Relaxed structures from a DFT study of interstitial O near the interface of Al2O3 on Si(001)

They can include metastable forms and reference structures, such as a clean host or a free molecule. Learned potentials proposed many of the starting structures, and made any amorphous part.

A periodic cell (Al54H4O94Si104), relaxed in r2SCAN:
256
Lattice="10.8885 0 0 0 10.8885 0 0.0498 0.3116 31.9149" pbc="T T T"
O 1.503 4.256 0.018
Si 4.955 6.022 0.417
Si 0.267 5.27 0.536
Si 7.729 8.949 0.496
Si 5.97 10.54 0.456
Si 8.389 2.594 0.569
Si 10.705 0.438 0.664
Si 2.615 3.199 0.677
Si 2.951 8.271 0.699
Si 6.601 7.232 1.576
Si 6.854 1.385 1.849
Si 1.349 6.962 1.833
Si 1.502 1.508 1.912
Si 9.717 4.039 1.928
Si 9.482 9.707 1.865
Si 4.134 4.39 1.961
O 7.628 6.042 2.022
Si 4.318 9.658 1.955
Si 2.872 0.123 3.213
Si 5.526 2.879 3.162
Si 10.891 8.307 3.185
Si 8.205 0.151 3.333
Si 0.13 2.752 3.349
Si 8.412 5.375 3.293
Si 2.715 5.663 3.307
Si 5.551 8.308 3.372
Si 1.429 9.657 4.541
Si 4.175 1.531 4.584
Si 6.889 4.166 4.614
Si 9.59 6.94 4.615
Si 9.597 1.468 4.689
Si 1.426 4.229 4.655
Si 4.135 6.949 4.659
Si 6.908 9.651 4.711
Si 0.092 0.095 5.976
Si 5.512 0.159 5.992
Si 8.232 2.842 6.019
Si 2.804 2.858 5.979
Si 0.065 5.589 5.999
Si 5.518 5.557 5.96
Si 2.771 8.321 5.974
Si 8.254 8.273 6.028
Si 1.431 1.486 7.336
Si 4.164 4.213 7.335
Si 4.13 9.677 7.339
Si 6.876 1.488 7.382
Si 9.586 4.229 7.358
Si 1.438 6.949 7.355
Si 6.86 6.916 7.353
Si 9.629 9.644 7.356
Si 2.774 0.129 8.713
Si 8.259 0.117 8.711
Si 0.057 2.845 8.7
Si 5.508 2.871 8.71
Si 2.808 5.573 8.695
Si 8.228 5.577 8.722
Si 0.081 8.302 8.721
Si 5.495 8.299 8.694
Si 4.141 1.498 10.042
Si 1.425 4.217 10.04
Si 9.591 1.49 10.099
Si 6.871 4.216 10.081
Si 4.156 6.929 10.079
Si 9.588 6.965 10.062
Si 6.882 9.648 10.053
Si 1.415 9.662 10.1
Si 5.538 0.164 11.373
Si 2.764 2.834 11.394
Si 0.062 5.596 11.38
Si 2.777 8.279 11.431
Si 8.228 8.302 11.449
Si 0.047 0.123 11.484
Si 8.196 2.841 11.452
Si 5.555 5.599 11.451
Si 4.177 4.165 12.701
Si 9.557 4.276 12.72
Si 4.197 9.674 12.682
Si 1.419 1.506 12.816
Si 6.845 1.468 12.848
Si 1.394 6.92 12.792
Si 6.92 6.95 12.867
Si 9.533 9.668 12.861
Si 2.835 5.505 14.017
Si 10.856 2.925 14.068
Si 5.541 8.408 14.111
Si 2.866 10.977 14.069
Si 5.46 2.848 14.175
Si 8.286 5.556 14.239
Si 10.886 8.262 14.176
Si 8.162 11.02 14.289
Si 4.157 6.963 15.268
Si 1.452 4.181 15.373
Si 1.441 9.665 15.376
Si 9.506 1.647 15.533
Si 6.834 4.183 15.544
Si 4.105 1.462 15.567
Si 9.602 6.932 15.696
Si 6.771 9.67 15.73
Si 0.467 0.595 16.425
Si 2.166 2.275 16.581
Si 2.677 8.13 16.622
Si 5.69 5.89 16.652
Si 0.523 5.797 16.762
Si 7.973 8.086 17.04
Si 5.591 0.421 17.103
Si 7.957 2.719 17.052
O 1.581 7.006 17.172
O 6.853 6.888 17.306
O 6.964 1.375 17.518
H 4.891 5.342 17.765
O 3.601 8.719 17.796
H 0.151 0.302 17.852
O 2.206 2.352 18.244
O 0.427 5.03 18.206
O 8.518 8.743 18.407
O 8.287 3.346 18.48
O 5.186 0.372 18.74
Al 1.067 3.627 19.249
Al 1.613 0.85 19.286
O 1.511 10.025 19.278
Al 7.02 0.886 19.416
Al 3.739 8.27 19.456
O 8.782 0.611 19.604
O 2.51 4.674 19.582
O 5.442 7.625 19.59
O 0.341 2.053 19.675
Al 1.169 6.05 19.747
O 5.433 4.7 19.823
O 7.93 5.62 19.858
Al 8.648 9.637 19.937
Al 6.268 6.165 20.022
O 2.257 7.475 20.004
Al 7.629 3.783 20.147
O 10.699 7.209 20.09
O 6.582 2.298 20.318
O 6.908 10.165 20.323
Al 4.432 0.203 20.426
Al 0.865 8.782 20.355
O 2.888 1.046 20.516
Al 9.831 1.607 20.625
Al 3.914 4.43 20.565
O 0.289 4.682 20.576
Al 9.13 6.637 20.703
O 4.286 9.395 20.711
O 10.178 9.632 20.801
Al 6.03 8.707 20.978
O 8.087 8.112 21.09
O 9.073 3.139 21.162
O 4.136 3.038 21.62
O 6.11 6.63 21.776
O 5.23 0.732 21.927
O 10.619 0.936 22.038
O 3.415 5.502 21.991
Al 2.812 1.915 22.058
Al 5.852 2.503 22.064
O 6.932 4.063 22.05
Al 10.444 4.436 22.144
O 1.385 9.219 22.11
O 9.091 5.695 22.233
O 1.522 3.122 22.367
Al 10.647 10.04 22.514
Al 4.656 6.473 22.745
O 6.223 9.14 22.744
O 7.372 1.673 22.907
Al 8.212 8.449 22.892
Al 6.674 10.935 22.909
Al 8.329 3.124 22.971
Al 2.179 4.651 22.962
O 0.726 5.611 23.052
Al 7.226 5.581 23.095
O 10.002 8.31 23.175
O 2.182 0.902 23.336
O 3.986 7.967 23.264
O 8.357 10.223 23.251
O 10.072 3.173 23.448
Al 2.435 8.778 23.408
Al 0.426 1.808 23.512
Al 10.909 6.996 23.942
O 5.296 2.734 23.958
O 5.49 5.574 23.979
O 7.659 7.153 23.959
O 10.75 10.83 24.24
O 7.95 4.352 24.306
Al 4.987 9.184 24.276
O 2.998 4.125 24.408
O 5.745 10.833 24.504
O 1.468 7.851 24.57
Al 4.754 4.208 24.697
O 3.213 9.771 24.717
Al 9.136 10.495 24.838
Al 2.162 0.457 25.089
Al 5.085 1.431 25.087
O 1.045 2.062 25.294
O 10.246 6.168 25.349
Al 8.868 5.071 25.586
Al 7.403 7.687 25.648
O 5.714 8.296 25.646
O 3.458 1.591 25.709
O 8.556 9.058 25.702
Al 2.308 3.181 25.846
O 8.567 0.621 26.192
Al 1.996 8.447 26.194
O 7.725 6.106 26.445
O 1.437 10.23 26.424
O 4.479 4.349 26.474
O 1.836 4.938 26.499
O 5.892 2.039 26.551
O 3.465 7.449 26.75
O 9.867 4.233 26.805
Al 0.278 5.75 26.902
Al 3.367 5.712 27.038
Al 7.362 1.386 27.178
O 0.792 7.528 27.173
Al 5.18 8.116 27.411
Al 8.228 9.763 27.367
O 2.697 2.917 27.728
Al 4.719 2.872 27.655
O 7.255 8.298 27.683
Al 0.402 10.875 27.723
Al 9.672 2.993 27.992
O 9.94 9.731 27.966
O 7.964 2.654 28.193
O 5.656 6.546 28.236
Al 7.617 6.597 28.172
O 7.042 10.899 28.209
O 10.616 1.534 28.32
O 4.679 9.427 28.384
O 9.436 6.897 28.549
Al 10.647 8.136 28.483
O 4.406 1.363 28.72
O 0.514 5.232 28.672
O 3.303 5.287 28.817
Al 2.682 1.552 28.927
O 5.599 3.773 28.944
Al 1.898 4.199 28.901
O 1.788 10.944 28.917
Al 5.433 10.779 29.095
O 7.956 5.233 29.295
Al 4.988 5.4 29.369
Al 7.28 3.647 29.544
Al 9.812 5.416 29.628
O 9.909 3.522 29.68
O 1.641 2.688 29.906
O 0.592 8.56 29.881
Al 10.837 2.075 30.172
Al 1.376 9.956 30.359
O 5.625 11.029 30.813
O 0.346 0.425 30.995
O 5.462 5.582 30.991
H 8.204 8.926 31.018
O 7.56 3.213 31.179
O 10.297 5.978 31.194
H 3.481 2.903 31.503
O 2.53 9.717 31.572
O 9.785 1.984 31.881
O 3.824 7.372 31.86

A periodic cell (Al54H4O94Si104, charge -2), relaxed in r2SCAN:
256
Lattice="10.8885 0 0 0 10.8885 0 0.0498 0.3116 31.9149" pbc="T T T"
O 4.007 7.083 0.087
Si 8.402 2.449 0.441
Si 0.401 5.283 0.404
Si 6.006 10.46 0.506
Si 10.709 0.369 0.628
Si 2.661 3.214 0.596
Si 5.099 5.951 0.566
Si 3.052 8.273 0.7
Si 7.715 8.799 0.685
Si 9.847 3.907 1.621
Si 6.874 1.367 1.842
Si 1.393 6.97 1.802
Si 1.406 1.613 1.857
Si 6.666 7.119 1.928
Si 9.501 9.698 1.9
Si 4.096 4.372 1.995
Si 4.275 9.74 1.991
O 8.917 5.165 2.094
Si 2.811 0.229 3.185
Si 5.507 2.866 3.153
Si 0.011 8.302 3.184
Si 8.214 0.163 3.346
Si 0.06 2.839 3.349
Si 2.698 5.686 3.324
Si 8.029 5.829 3.297
Si 5.445 8.392 3.449
Si 1.398 9.716 4.526
Si 4.131 1.573 4.602
Si 6.82 4.26 4.58
Si 9.554 1.524 4.699
Si 1.378 4.291 4.673
Si 4.066 6.994 4.716
Si 9.525 7.035 4.658
Si 6.873 9.717 4.747
Si 0.054 0.15 5.974
Si 5.458 0.219 6.013
Si 2.769 2.91 5.987
Si 8.183 2.929 5.988
Si 5.463 5.602 5.984
Si 10.881 5.647 6.002
Si 2.709 8.383 5.992
Si 8.222 8.357 6.078
Si 1.408 1.523 7.339
Si 6.838 1.565 7.374
Si 4.114 4.262 7.358
Si 9.544 4.272 7.366
Si 1.374 7.003 7.364
Si 6.833 6.955 7.365
Si 4.091 9.719 7.357
Si 9.596 9.723 7.389
Si 2.746 0.171 8.719
Si 8.222 0.194 8.71
Si 0.024 2.877 8.693
Si 5.467 2.918 8.718
Si 2.756 5.63 8.692
Si 8.194 5.623 8.728
Si 5.462 8.333 8.698
Si 0.038 8.355 8.736
Si 1.394 4.253 10.041
Si 6.86 9.694 10.047
Si 4.109 1.533 10.054
Si 9.561 1.534 10.112
Si 6.843 4.259 10.087
Si 4.12 6.962 10.083
Si 9.55 7.008 10.072
Si 1.39 9.706 10.112
Si 5.514 0.198 11.366
Si 2.731 2.867 11.387
Si 8.167 2.88 11.447
Si 0.034 5.635 11.37
Si 5.526 5.638 11.445
Si 2.749 8.312 11.423
Si 8.195 8.343 11.443
Si 0.019 0.168 11.483
Si 4.156 4.19 12.694
Si 9.53 4.313 12.712
Si 4.18 9.698 12.673
Si 1.402 1.536 12.821
Si 6.828 1.495 12.842
Si 1.375 6.945 12.786
Si 6.9 6.978 12.864
Si 9.512 9.698 12.858
Si 10.835 2.957 14.046
Si 2.813 5.529 13.995
Si 2.854 10.999 14.047
Si 5.521 8.43 14.096
Si 5.444 2.866 14.164
Si 8.264 5.584 14.227
Si 10.872 8.284 14.16
Si 8.142 0.163 14.277
Si 4.143 6.975 15.254
Si 1.439 4.2 15.355
Si 1.444 9.675 15.361
Si 9.492 1.672 15.519
Si 6.825 4.197 15.54
Si 4.091 1.475 15.556
Si 9.591 6.949 15.684
Si 6.76 9.687 15.713
Si 0.464 0.611 16.391
Si 2.148 2.288 16.546
Si 5.681 5.908 16.638
Si 2.669 8.136 16.61
Si 0.518 5.812 16.743
Si 7.952 2.725 17.042
Si 7.961 8.098 17.019
Si 5.586 0.43 17.082
O 1.568 7.022 17.18
O 6.837 6.906 17.311
O 6.957 1.383 17.521
H 0.157 0.32 17.827
H 4.885 5.369 17.76
O 3.591 8.71 17.801
O 2.173 2.357 18.221
O 0.432 5.036 18.194
O 8.503 8.742 18.399
O 8.295 3.321 18.487
O 5.197 0.36 18.738
Al 1.598 0.834 19.242
Al 1.045 3.609 19.226
O 1.491 10.007 19.286
Al 7.013 0.867 19.401
Al 3.724 8.248 19.453
O 8.774 0.583 19.602
O 2.485 4.645 19.61
O 5.422 7.586 19.622
O 0.337 2.031 19.686
Al 1.153 6.027 19.736
O 5.407 4.67 19.839
O 7.921 5.579 19.871
Al 8.64 9.608 19.934
Al 6.258 6.124 20.037
O 2.246 7.449 20.008
O 10.687 7.188 20.092
Al 7.644 3.743 20.153
O 6.582 2.271 20.329
O 6.906 10.143 20.338
Al 0.852 8.757 20.351
Al 4.427 11.084 20.413
O 2.879 1.037 20.484
Al 9.826 1.569 20.625
Al 3.893 4.394 20.583
O 0.242 4.665 20.554
Al 9.132 6.587 20.712
O 4.275 9.387 20.698
O 10.164 9.599 20.806
Al 6.013 8.692 20.971
O 8.083 8.068 21.09
O 9.077 3.1 21.176
O 4.121 2.998 21.642
O 6.124 6.569 21.794
O 5.226 0.703 21.929
O 10.589 0.895 22.047
Al 2.768 1.888 22.036
O 3.412 5.458 22.017
Al 5.848 2.474 22.082
O 6.939 4.022 22.07
Al 10.464 4.381 22.146
O 1.37 9.171 22.113
O 9.098 5.652 22.25
O 1.496 3.112 22.355
Al 10.631 9.997 22.517
O 6.209 9.1 22.737
Al 4.668 6.418 22.754
O 7.38 1.63 22.909
Al 8.211 8.395 22.89
Al 6.675 10.894 22.891
Al 8.33 3.087 22.986
Al 2.189 4.605 23.001
Al 7.228 5.54 23.113
O 0.733 5.566 23.061
O 3.99 7.913 23.247
O 9.999 8.259 23.183
O 8.355 10.171 23.232
O 2.122 0.864 23.296
Al 2.435 8.711 23.392
Al 0.402 1.747 23.529
O 10.07 3.127 23.466
O 5.342 2.724 23.984
O 5.497 5.534 23.997
Al 10.906 6.944 23.95
O 7.65 7.118 23.979
O 10.728 10.783 24.244
O 7.962 4.318 24.334
Al 4.983 9.148 24.262
O 3.015 4.04 24.426
O 5.774 10.789 24.501
O 1.479 7.791 24.571
Al 4.763 4.182 24.747
O 3.222 9.735 24.654
Al 9.11 10.46 24.828
Al 2.17 0.386 25.048
Al 5.106 1.39 25.075
O 1.033 1.987 25.312
O 10.249 6.125 25.36
O 3.465 1.49 25.593
Al 8.866 5.056 25.617
Al 7.374 7.66 25.668
O 5.67 8.245 25.652
O 8.533 9.029 25.694
Al 2.309 3.099 25.873
O 8.542 0.594 26.171
Al 1.98 8.358 26.212
O 1.452 10.146 26.403
O 4.523 4.382 26.518
O 1.826 4.885 26.465
O 7.713 6.081 26.476
O 5.866 2.002 26.572
O 3.433 7.362 26.831
O 9.887 4.245 26.861
Al 0.311 5.676 26.92
Al 3.301 5.602 27.144
Al 7.354 1.363 27.176
O 0.753 7.47 27.165
Al 5.142 8.075 27.431
Al 8.222 9.743 27.358
O 2.848 2.798 27.612
Al 4.712 2.861 27.684
O 7.233 8.282 27.659
Al 0.436 10.835 27.699
O 9.944 9.71 27.937
Al 9.71 2.968 28.008
O 7.99 2.65 28.15
Al 7.591 6.594 28.201
O 7.059 10.882 28.222
O 10.607 1.477 28.32
O 5.663 6.552 28.338
O 4.68 9.42 28.377
Al 10.637 8.117 28.473
O 9.382 6.932 28.606
O 4.46 1.354 28.829
O 0.543 5.31 28.756
Al 2.718 1.592 28.88
O 1.831 10.965 28.867
O 5.601 3.782 28.959
O 3.291 5.24 28.968
Al 5.45 10.748 29.13
O 7.965 5.198 29.3
Al 7.276 3.611 29.496
Al 5.01 5.391 29.469
Al 1.808 4.481 29.64
Al 9.785 5.427 29.616
O 9.975 3.508 29.688
O 0.663 8.568 29.81
O 1.656 2.673 29.888
Al 10.865 1.983 30.133
Al 1.502 9.931 30.301
O 5.723 10.895 30.845
O 0.491 0.369 31.002
O 7.527 3.068 31.086
O 5.553 5.556 31.085
O 10.349 6.039 31.144
H 8.151 8.657 31.227
O 2.71 9.604 31.433
H 3.569 2.884 31.478
O 1.773 4.702 31.523
O 9.717 1.771 31.704

A periodic cell (Al54H4O94Si104), relaxed in r2SCAN:
256
Lattice="10.8885 0 0 0 10.8885 0 0.0498 0.3116 31.9149" pbc="T T T"
O 9.496 6.981 0.074
O 4.063 7.163 0.15
H 4.148 1.632 0.291
Si 5.261 0.355 0.457
Si 8.345 2.611 0.49
Si 10.635 5.868 0.489
Si 5.142 5.982 0.524
Si 8.422 8.14 0.528
Si 10.689 0.458 0.62
Si 2.932 3.094 0.677
Si 3.028 8.326 0.669
Si 1.441 1.627 1.836
Si 9.483 4.279 1.792
Si 1.393 7.016 1.773
Si 6.817 7.036 1.836
Si 6.845 1.465 1.862
Si 9.547 9.713 1.871
Si 4.256 4.378 2.029
Si 4.192 9.804 1.998
Si 0.017 2.977 3.183
Si 8.153 5.628 3.198
Si 2.704 5.668 3.24
Si 0.077 8.37 3.203
Si 8.171 0.136 3.27
Si 2.764 0.258 3.258
Si 5.579 2.912 3.274
Si 5.558 8.411 3.283
Si 9.558 7.003 4.548
Si 4.14 1.595 4.614
Si 9.568 1.565 4.551
Si 1.373 4.297 4.601
Si 6.88 4.287 4.642
Si 4.118 7.032 4.568
Si 1.404 9.745 4.587
Si 6.873 9.705 4.698
Si 0.033 0.208 5.933
Si 5.469 5.653 5.941
Si 2.77 8.382 5.947
Si 5.482 0.209 5.989
Si 2.75 2.938 5.958
Si 8.238 2.917 5.971
Si 0.023 5.658 5.954
Si 8.239 8.332 5.995
Si 1.395 1.553 7.317
Si 6.86 1.566 7.339
Si 4.114 4.299 7.308
Si 9.583 4.281 7.336
Si 1.407 7.016 7.312
Si 6.841 6.983 7.332
Si 4.12 9.718 7.337
Si 9.588 9.733 7.319
Si 2.744 0.181 8.685
Si 8.223 0.187 8.691
Si 0.039 2.906 8.697
Si 5.475 2.94 8.668
Si 2.766 5.645 8.679
Si 8.205 5.626 8.692
Si 0.053 8.378 8.677
Si 5.486 8.353 8.694
Si 4.118 1.554 10.009
Si 1.406 4.275 10.035
Si 9.568 7.023 10.025
Si 6.865 9.709 10.047
Si 9.566 1.544 10.085
Si 6.845 4.268 10.054
Si 4.133 6.981 10.066
Si 1.39 9.714 10.077
Si 5.509 0.22 11.357
Si 2.749 2.882 11.38
Si 8.165 2.891 11.434
Si 5.532 5.643 11.436
Si 0.034 5.653 11.361
Si 2.753 8.332 11.415
Si 8.213 8.349 11.431
Si 0.024 0.171 11.467
Si 4.168 4.201 12.695
Si 9.53 4.324 12.701
Si 4.174 9.724 12.671
Si 1.401 1.548 12.8
Si 6.819 1.515 12.837
Si 1.376 6.964 12.776
Si 9.52 9.708 12.849
Si 6.901 6.992 12.85
Si 10.832 2.964 14.047
Si 2.815 5.542 13.999
Si 5.522 8.448 14.095
Si 2.847 11.023 14.066
Si 5.443 2.884 14.185
Si 8.261 5.59 14.232
Si 10.875 8.301 14.168
Si 8.136 0.166 14.27
Si 4.146 6.992 15.251
Si 1.435 4.207 15.352
Si 1.435 9.697 15.373
Si 9.485 1.675 15.511
Si 4.086 1.496 15.581
Si 6.827 4.207 15.56
Si 9.59 6.962 15.678
Si 6.752 9.703 15.719
Si 0.44 0.619 16.411
Si 2.133 2.302 16.583
Si 5.671 5.918 16.65
Si 2.673 8.154 16.619
Si 0.512 5.821 16.742
Si 7.961 8.111 17.021
Si 5.574 0.443 17.12
Si 7.952 2.721 17.068
O 1.564 7.035 17.133
O 6.837 6.922 17.275
O 6.95 1.387 17.523
H 0.111 0.33 17.835
H 4.87 5.382 17.768
O 3.603 8.708 17.803
O 2.144 2.366 18.243
O 0.432 5.041 18.172
O 8.513 8.757 18.381
O 8.327 3.321 18.494
O 5.175 0.37 18.755
Al 1.589 0.85 19.292
Al 0.974 3.63 19.276
O 1.475 10.027 19.263
Al 7.004 0.854 19.443
Al 3.736 8.234 19.462
O 8.762 0.575 19.608
O 5.431 7.578 19.622
O 0.311 2.028 19.714
O 2.417 4.65 19.664
O 5.338 4.697 19.823
Al 1.127 6.049 19.758
O 7.909 5.56 19.884
Al 8.634 9.585 19.947
O 2.236 7.464 19.988
Al 6.245 6.104 20.074
O 10.676 7.222 20.083
Al 7.681 3.73 20.185
O 6.581 2.285 20.323
O 6.901 10.117 20.323
Al 0.846 8.779 20.352
O 2.854 1.042 20.529
O 0.105 4.725 20.509
Al 4.398 11.085 20.456
Al 3.854 4.403 20.608
Al 9.809 1.534 20.662
Al 9.155 6.537 20.733
O 4.269 9.38 20.704
O 10.162 9.619 20.806
Al 6.013 8.679 20.982
O 8.095 8.048 21.091
O 9.087 3.075 21.205
O 4.105 3 21.659
O 6.126 6.578 21.813
O 5.25 0.7 21.928
Al 2.682 1.967 22.043
O 3.418 5.493 22.022
O 10.553 0.875 22.092
Al 5.841 2.479 22.094
O 6.937 4.023 22.063
O 1.362 9.184 22.118
O 1.461 3.255 22.21
Al 10.522 4.337 22.165
O 9.1 5.622 22.281
Al 10.599 9.973 22.534
O 6.206 9.097 22.742
Al 4.677 6.423 22.781
O 7.392 1.627 22.907
Al 8.189 8.376 22.897
Al 6.678 10.896 22.906
Al 8.335 3.09 23
Al 2.196 4.65 23.003
O 0.739 5.601 23.046
Al 7.229 5.531 23.125
O 9.985 8.26 23.183
O 8.344 10.153 23.246
O 2.034 0.969 23.321
O 3.991 7.906 23.283
Al 2.437 8.713 23.391
O 10.079 3.105 23.507
Al 0.291 1.651 23.648
Al 10.897 6.952 23.95
O 5.365 2.717 23.994
O 5.493 5.519 24.009
O 7.636 7.11 24.007
O 7.941 4.309 24.34
Al 4.983 9.156 24.276
O 10.675 10.774 24.289
O 3.01 3.972 24.381
O 5.794 10.789 24.519
O 1.47 7.811 24.579
O 3.237 9.804 24.569
Al 4.749 4.166 24.751
Al 9.055 10.436 24.857
Al 2.187 0.385 25.051
Al 5.1 1.385 25.077
O 10.233 6.121 25.343
O 0.993 1.935 25.4
O 3.456 1.501 25.572
Al 8.837 5.068 25.608
Al 7.357 7.656 25.702
O 5.66 8.266 25.694
O 8.522 9.009 25.733
Al 2.293 3.081 25.866
O 8.493 0.562 26.216
Al 1.94 8.319 26.242
O 1.827 4.884 26.36
O 1.48 10.117 26.401
O 4.497 4.38 26.519
O 7.73 6.095 26.525
O 5.808 1.969 26.607
O 9.849 4.207 26.797
O 3.41 7.368 26.841
Al 0.31 5.617 26.86
Al 3.251 5.593 27.143
Al 7.296 1.339 27.206
O 0.717 7.433 27.179
Al 8.218 9.745 27.4
Al 5.116 8.07 27.472
O 2.83 2.788 27.6
Al 0.428 10.851 27.645
Al 4.673 2.869 27.7
O 7.246 8.287 27.722
Al 9.655 2.936 27.935
O 9.96 9.704 27.951
O 7.93 2.655 28.129
O 10.569 1.469 28.274
Al 7.595 6.602 28.26
O 7.034 10.883 28.295
O 5.659 6.552 28.361
Al 10.639 8.107 28.496
O 4.672 9.401 28.462
O 0.53 5.183 28.619
O 9.393 6.938 28.759
O 4.402 1.366 28.902
Al 2.654 1.645 28.902
O 3.217 5.296 28.947
O 1.775 10.995 28.88
O 5.566 3.788 28.981
Al 5.409 10.768 29.171
O 7.991 5.191 29.337
Al 7.259 3.624 29.488
Al 4.928 5.394 29.456
O 9.862 3.447 29.637
Al 9.857 5.333 29.551
O 1.582 2.695 29.919
Al 1.727 4.613 29.852
O 0.655 8.537 29.862
Al 10.833 2.011 30.064
Al 1.422 9.963 30.289
O 5.684 10.967 30.934
O 0.329 0.391 30.979
O 0.159 5.46 30.978
O 7.476 3.105 31.115
O 5.554 5.597 31.051
H 7.913 9.054 31.203
O 2.63 4.416 31.415
O 2.64 9.685 31.445
O 9.743 1.983 31.887
